Task: estimate the r²SCAN with the coupling to phonons result for tetragonal SrPtAl₃ (space group I4mm).
Answer: electronic specific heat coefficient γ calculated with r2SCAN 6.56 mJ/(mol K²)